With a collision-limit estimate on PBE0-D3(BJ), we obtain for the gas-phase reaction [SnF4]2 → 2 SnF4 (remark: not checked against measurements) an upper-limit estimate of log10(k$_∞$ / s⁻¹) at T = 200 °C of 10.5, an upper-limit estimate of log10(k$_∞$ / s⁻¹) at T = 300 °C of 11.7 and an upper-limit estimate of log10(k$_∞$ / s⁻¹) at T = 400 °C of 12.6. With a collision-limit estimate on ωB97M(2)//PBE0-D3(BJ), we obtain for the gas-phase reaction WF5(NHMe) → WF5 + NHMe (remark: not checked against measurements) an upper-limit estimate of log10(k$_∞$ / s⁻¹) at T = 200 °C of -15.9, an upper-limit estimate of log10(k$_∞$ / s⁻¹) at T = 300 °C of -9.6 and an upper-limit estimate of log10(k$_∞$ / s⁻¹) at T = 400 °C of -5.2. Calculations on the gas-phase reaction Sb(iPr)3 → Sb(iPr)2 + iPr with a collision-limit estimate on ωB97M-V//PBE0-D3(BJ) (remark: not checked against measurements) yield an upper-limit estimate of log10(k$_∞$ / s⁻¹) at T = 200 °C of -3.6, an upper-limit estimate of log10(k$_∞$ / s⁻¹) at T = 300 °C of 0.5 and an upper-limit estimate of log10(k$_∞$ / s⁻¹) at T = 400 °C of 3.5. With a collision-limit estimate on PBE0-D3(BJ), we obtain for the gas-phase reaction Nb(NtBu)Et3 → Nb(NtBu)Et2 + Et (remark: not checked against measurements) an upper-limit estimate of log10(k$_∞$ / s⁻¹) at T = 200 °C of -9.8, an upper-limit estimate of log10(k$_∞$ / s⁻¹) at T = 300 °C of -4.6 and an upper-limit estimate of log10(k$_∞$ / s⁻¹) at T = 400 °C of -1.0. Calculations on the gas-phase reaction Mo(cod)(CO)4 → Mo(CO)4 + cod (cod: 1,5-cyclooctadiene) with a collision-limit estimate on PBE0-D3(BJ) (remark: not checked against measurements) yield an upper-limit estimate of log10(k$_∞$ / s⁻¹) at T = 200 °C of -4.1, an upper-limit estimate of log10(k$_∞$ / s⁻¹) at T = 300 °C of 0.2 and an upper-limit estimate of log10(k$_∞$ / s⁻¹) at T = 400 °C of 3.2. Calculations on the gas-phase reaction LaCl2(OH) → LaCl2 + OH with a collision-limit estimate on ωB97M(2)//PBE0-D3(BJ) (remark: not checked against measurements) yield an upper-limit estimate of log10(k$_∞$ / s⁻¹) at T = 200 °C of -42.3, an upper-limit estimate of log10(k$_∞$ / s⁻¹) at T = 300 °C of -32.0 and an upper-limit estimate of log10(k$_∞$ / s⁻¹) at T = 400 °C of -24.7. Calculations on the gas-phase reaction SiCl2(OH)2 → SiCl2(OH) + OH with a collision-limit estimate on ωB97M(2)//PBE0-D3(BJ) (remark: not checked against measurements) yield an upper-limit estimate of log10(k$_∞$ / s⁻¹) at T = 200 °C of -42.2, an upper-limit estimate of log10(k$_∞$ / s⁻¹) at T = 300 °C of -31.6 and an upper-limit estimate of log10(k$_∞$ / s⁻¹) at T = 400 °C of -24.1. Calculations on the gas-phase reaction IrCl(PF3)2 → IrCl(PF3) + PF3 with a collision-limit estimate on ωB97M(2)//PBE0-D3(BJ) (remark: not checked against measurements; spin-orbit coupling is treated only roughly) yield an upper-limit estimate of log10(k$_∞$ / s⁻¹) at T = 200 °C of -11.0, an upper-limit estimate of log10(k$_∞$ / s⁻¹) at T = 300 °C of -5.6 and an upper-limit estimate of log10(k$_∞$ / s⁻¹) at T = 400 °C of -1.8. With a collision-limit estimate on PBE0-D3(BJ), we obtain for the gas-phase reaction Ti(iBu)Cl3 → TiCl3 + iBu (remark: not checked against measurements) an upper-limit estimate of log10(k$_∞$ / s⁻¹) at T = 200 °C of -2.5, an upper-limit estimate of log10(k$_∞$ / s⁻¹) at T = 300 °C of 1.5 and an upper-limit estimate of log10(k$_∞$ / s⁻¹) at T = 400 °C of 4.2. Calculations on the gas-phase reaction ZnMe(SiCl3) → ZnMe + SiCl3 with a collision-limit estimate on ωB97M(2)//PBE0-D3(BJ) (remark: not checked against measurements) yield an upper-limit estimate of log10(k$_∞$ / s⁻¹) at T = 200 °C of -15.3, an upper-limit estimate of log10(k$_∞$ / s⁻¹) at T = 300 °C of -9.4 and an upper-limit estimate of log10(k$_∞$ / s⁻¹) at T = 400 °C of -5.2. With a collision-limit estimate on r2SCAN-D4//PBE0-D3(BJ), we obtain for the gas-phase reaction TiI(NMe2)3 → TiI(NMe2)2 + NMe2 (remark: not checked against measurements) an upper-limit estimate of log10(k$_∞$ / s⁻¹) at T = 200 °C of -15.7, an upper-limit estimate of log10(k$_∞$ / s⁻¹) at T = 300 °C of -9.4 and an upper-limit estimate of log10(k$_∞$ / s⁻¹) at T = 400 °C of -4.9. With a collision-limit estimate on PBE0-D3(BJ), we obtain for the gas-phase reaction Ru(vtms)(CO)4 → Ru(CO)4 + SiMe3(vinyl) (vtms: vinyltrimethylsilane) (remark: not checked against measurements) an upper-limit estimate of log10(k$_∞$ / s⁻¹) at T = 200 °C of 5.8, an upper-limit estimate of log10(k$_∞$ / s⁻¹) at T = 300 °C of 8.3 and an upper-limit estimate of log10(k$_∞$ / s⁻¹) at T = 400 °C of 10.1. Calculations on the gas-phase reaction WCp2H2 → WCpH2 + Cp with a collision-limit estimate on ωB97M(2)//PBE0-D3(BJ) (remark: not checked against measurements; far from the other functionals; a ground state's spin is unsure) yield an upper-limit estimate of log10(k$_∞$ / s⁻¹) at T = 200 °C of -41.6, an upper-limit estimate of log10(k$_∞$ / s⁻¹) at T = 300 °C of -30.4 and an upper-limit estimate of log10(k$_∞$ / s⁻¹) at T = 400 °C of -22.6. With a collision-limit estimate on PBE0-D3(BJ), we obtain for the gas-phase reaction Ta(NMe2)2 → Ta(NMe2) + NMe2 (remark: not checked against measurements) an upper-limit estimate of log10(k$_∞$ / s⁻¹) at T = 200 °C of -23.1, an upper-limit estimate of log10(k$_∞$ / s⁻¹) at T = 300 °C of -15.6 and an upper-limit estimate of log10(k$_∞$ / s⁻¹) at T = 400 °C of -10.4. With a collision-limit estimate on ωB97M(2)//PBE0-D3(BJ), we obtain for the gas-phase reaction ZnMe(OCH2CF3) → ZnMe + OCH2CF3 (remark: not checked against measurements) an upper-limit estimate of log10(k$_∞$ / s⁻¹) at T = 200 °C of -25.7, an upper-limit estimate of log10(k$_∞$ / s⁻¹) at T = 300 °C of -18.0 and an upper-limit estimate of log10(k$_∞$ / s⁻¹) at T = 400 °C of -12.6. With a collision-limit estimate on r2SCAN-D4//PBE0-D3(BJ), we obtain for the gas-phase reaction InMe2Br → InMeBr + Me (remark: not checked against measurements) an upper-limit estimate of log10(k$_∞$ / s⁻¹) at T = 200 °C of -7.3, an upper-limit estimate of log10(k$_∞$ / s⁻¹) at T = 300 °C of -2.8 and an upper-limit estimate of log10(k$_∞$ / s⁻¹) at T = 400 °C of 0.3.